First-principles data

We ran r2SCAN on the random-alloy phase of Gd0.5Er0.5VO4 (I41/amd, no. 141) and found that its mean abs. μ_spin in Gd spheres (excl. Er 4f moments) is 6.87 Bohr magnetons.